First-principles data

clean (111) surface of bixbyite Y2O3, reaction Y(SCH3)* + CH3SH(g) → Y(SCH3)2* + H* (on O) at a top Y atom (originally bonded to 5 O), periodic surface cell, 1.94 nm² in area
functional: HSE06-D3(BJ)//r2SCAN+rVV10
remark: not checked against measurements; a state may be metastable
ΔE of ligand uptake: -1.34 eV

zinc-blende BN, nitrogen vacancy defect, total magnetic moment 1 μB for q = 0 and 0 μB for q = -1
functional: DD-r2SCAN + one-dimensional multiphonon theory with HSE06 coupling
remark: a lower electronic state was found; from an extrapolated curve; other routes probably dominate; such values missed their lab check badly, and real capture can be far faster
hole-capture cross section of the -1 charge state at room temperature, direct multiphonon process: 1.4e-24 cm²

a bilayer of boron phosphide on MoSSe (S-Mo-Se from the bottom) in AbA Cb stacking, sites lettered from the bottom, anions in capitals, strained to a common lattice
functional: rev-vdW-DF2
remark: not checked against measurements
electrostatic potential jump from the vacuum below to the vacuum above: 946.2 mV
rigid-layer shear mode frequency: 28.3 cm⁻¹
rigid-layer compressional mode frequency: 57.1 cm⁻¹

(CH3)3CN-precovered Mo(110) (2.9 (CH3)3CN per nm²) with adsorbed HCO, slab area 1.75 × 10⁻¹⁴ cm² per cell
functional: RPBE//rev-vdW-DF2
remark: the same calculation in rev-vdW-DF2 missed its lab check on clean surfaces
formation energy referenced to gas-phase CH4, H2O and H2: 1.50 eV

NbSi2 (P6222), dissolved Re, rich limits set by the pure elements or spontaneous vacancies, ignoring other compounds
functional: optB86b-vdW on r2SCAN geometries
remark: the same calculation in r2SCAN missed its lab check
equilibrium Ea for Nb-vacancy-assisted diffusion from the ground-state site, Nb-rich: 8.42 eV
Si-rich equilibrium activation enthalpy of diffusion via V_Nb, with its most stable site as the zero of energy: 6.82 eV

aqueous cleavage of the Si-O bond of SiF-O at a corner of the prism Si6O9, on the edge between its two triangles, whose other corners bear H (a cluster model of SiO2) by acid hydrolysis with H3O⁺, 3 additional explicit H₂O, etchant at 1 mol L⁻¹, associative reaction path
functional: LC-ωPBE-D3(BJ)/SMD//B3LYP-D4
remark: this method missed its lab check; a structure keeps a stray imaginary mode; probably too high, as the hydronium must stay beside the bond
largest free energy barrier at 25 °C measured from the reactants or any preceding minimum: 105.1 kJ/mol
log10(k_Eyring/s⁻¹) per bond at 25 °C with 1 mol/L etchant: -5.6

cleavage of the Ge–Ge bond in the Ge cluster model Ge(OH)2F-GeH3 by aqueous OH⁻, 3 additional explicit H₂O, etchant at 1 mol L⁻¹, associative reaction path
functional: ωB97M-V/SMD//B3LYP-D4
remark: this method missed its lab check; ωB97M-V's barriers for Ge and SiGe are far above those from measured etch rates
gas-phase electronic contribution to ΔG‡ at 25 °C: 77.9 kJ/mol
continuum solvation correction ΔΔG_solv to the free-energy barrier at 25 °C: 17.7 kJ/mol
ZPE correction to the activation free energy at 25 °C: -6.6 kJ/mol
thermal enthalpy contribution to ΔG‡ at 25 °C: -1.5 kJ/mol
contribution of the entropy of activation to ΔG‡ at 25 °C (−TΔS‡): 2.3 kJ/mol

wet-etch step in which aqueous HF2⁻ breaks the Hf-O bond of the HfO2 cluster model Hf(OH)F2-OHf(OH)3, 3 additional explicit water molecules, 1 M etchant, pathway in which the metal first binds the incoming group
functional: r2SCAN-D4/SMD//B3LYP-D4
remark: this method missed its lab check; includes the metal's uptake of water; the metal may hold too few waters; forms with a further bridge, which can be much lower, were left out
ΔG(separated reactants → reactant complex) at 25 °C: -94.0 kJ/mol
G(TS1) − G(separated reactants) for Hf–F bond formation with H transfer at 25 °C: -83.6 kJ/mol
relative free energy ΔG of IM1 at 25 °C (bond still intact, new ligand other than water at the metal centre, separated reactants taken as zero): -158.9 kJ/mol
G(TS2) − G(separated reactants) for the Hf–F bond-forming and H-transfer step at 25 °C: -124.7 kJ/mol
Gibbs free energy change at 25 °C from the separated reactants to the second intermediate, with the bond intact and a new non-water ligand on the metal center: -192.7 kJ/mol
ΔG‡ for Hf-O bond cleavage via TS3 measured from the separated reactants at 25 °C: -135.9 kJ/mol

amorphous indium-zinc oxide (1:5 In:Zn), Zn atom (neighbours O at 1.86, 1.87 and 1.97 Å; nearest metal Zn at 2.91 Å; 2.49 Å from the defect) at an O vacancy (charge +2; the missing O was bonded to 4 Zn; nearest metals Zn at 1.9 Å, Zn at 2.2 Å, Zn at 2.5 Å, Zn at 2.5 Å and Zn at 3.3 Å)
functional: LAK ΔSCF on r2SCAN geometries
remark: not checked against measurements; a learned potential made the glass; without the cell's charged background, about 0.2 eV higher per unit of positive charge
Zn 2p core-level binding energy shift relative to the Zn average in the defect-free film: 1.12 eV

the third transition state in the aqueous cleavage of the Si-Ge bond of Si(OH)3-Ge(SiH3)3 (a cluster model of SiGe) by HF, 3 further explicit waters, etchant at 1 mol/L, associative path; at this point: H transfer
functional: ωB97M-V/SMD//B3LYP-D4
q_IAO(central Si): 2.00 e
intrinsic atomic orbital (IAO) charge of the departing germanium: -0.47 e

diamond cubic Si (Fd-3m), Al on Si's site next to interstitial Cr, net spin 4 μB at charge +1 and 5 μB at charge 0
functional: DD-r2SCAN
remark: such values missed their lab check
vertical emission energy for radiative electron capture at charge state +1: 0.82 eV
vertical optical transition energy for electron ionization at q = 0: 0.94 eV
vertical emission energy for radiative hole capture at charge state 0: 0.21 eV
optical ionization energy (vertical) for hole detrapping from charge +1: 0.33 eV

hexagonal La2O3, substitutional carbon on the lanthanum site, overall spin moment 1 μB when the defect charge is -2, 2 μB when it is -3, metastable arrangement when it is -3
functional: HSE06
remark: it has rearranged away from the named sites; one charge is never the lowest (negative U); the same atoms are lower as another defect; the host itself traps this carrier about as well
ε(2-/3-) − Ev: 4.91 eV
Ec − ε(2-/3-): 0.32 eV

perovskite BaZrO3:Zn,La (1 Zn_Zr + 2 La_Ba per 8 f.u.), lowest-energy config. found, stress = 0, SG P1, pseudocubic a ≤ b ≤ c
functional: PBEsol
remark: not checked against measurements; the cell is polar, so this may be a frozen ferroelectric's response; includes local shifts around the defects
P_ionic from formal oxidation states: 7.9 μC/cm²

4H-SiC, chlorine–fluorine defect pair (Cl_C–F_i), 4H polytype, charge +1, spin 1/2, on the hexagonal site of C, about C1 symmetry, nucleus: Cl with 4 Si at 2.06 to 2.55 Å and 1 F at 2.18 Å, part of the defect, 2.55 Å from the atom with the most spin
functional: PBEsol on HSE06 geometries
³⁵Cl NQCC: -16.0 MHz
net unpaired spin inside the atomic Voronoi polyhedron: 0.025 electrons

trigonal Pd2Al3 (P-3m1, #164), D513, (11-20) plane sheared toward [0001], other stresses relaxed
functional: r2SCAN
remark: the indices depend on the axes' setting, which may be turned 180° about c from the usual one
stored elastic energy under 18.4% shear deformation: 105.7 meV/atom
stored elastic energy under 19.2% shear deformation: 114.1 meV/atom
stored elastic energy under 21% shear deformation: 124.7 meV/atom

H atom transfer from adsorbed CH3C(CH2)OH to the Al-terminated NiAl(100) surface, leaving CH3C(CH)OH*
functional: r2SCAN+rVV10//rev-vdW-DF2
remark: not checked against measurements
ΔEr (each adsorbed species calculated separately): 0.46 eV